First-principles data

crystal, symmetry, functional, net spin moment [Bohr magnetons per atom]
Ag2SiF8, C2/m, r²SCAN, 0.00
K2LiUSe4, P2/m, r2SCAN+rVV10, 0.00
hexagonal MgFe₂Al₉, "P6/mmm, no. 191", r²SCAN, 0.00
triclinic Co₄Ga, "P1̄, no. 2", r²SCAN, 1.35
triclinic VNi₄Pd₂, "P1, no. 1", r²SCAN, 0.19
LiPtCl4, C2/c, r2SCAN+rVV10, 0.00
monoclinic BaNi(SeO₃)₂, "C2/c, no. 15", r2SCAN+U, 0.20
K2USnTe4, P2/m, r2SCAN+rVV10, 0.00
VFe2Pt2, C2/m, r²SCAN, 0.90
orthorhombic Mo₂MnB₂, "Immm, no. 71", r²SCAN, 0.44
NbTe2, Fmm2, r2SCAN+rVV10, 0.29
tetragonal MnRu₃Al₄, "I4/mmm, no. 139", r²SCAN, 0.00